Within DFT-r2SCAN, monoclinic W3Ta (No. 10) is found to have a computed band gap of 0.00 eV.